First-principles data

We ran r2SCAN on r2SCAN+rVV10 geometries on a surface Si atom (bonded to 3 Si, and to N of the adsorbate; 0.4 Å below the adsorbate-free surface's top heavy atom) beside intact adsorbed tBuNH2 on bare Si(100) in the p(2×2) buckled-dimer reconstruction (adsorbed at an areal density of 0.85/nm²) and found that its Bader atomic charge q(Si) in the electronic ground state is 0.25 e and its final-state Bader charge of Si, including the core-hole charge is -0.56 e. When a surface Si atom (bonded to O and 2 C, and to O of the adsorbate; 1.3 Å below the adsorbate-free surface's top heavy atom) beside reacted hexafluoroacetylacetone (enol) (turned into C6H5F6O2 (with CH3 from the slab, on Si)) on TMS-functionalized α-cristobalite SiO2(101) with 2.4 O-TMS and 2.4 OH per nm² (adsorbed at an areal density of 0.61/nm²) is calculated with r2SCAN on r2SCAN+rVV10 geometries (remark: one of several forms of this termination; other products may be lower), the Bader atomic charge q(Si) in the electronic ground state is 3.00 e and the final-state Bader charge of Si, including the core-hole charge is 2.56 e.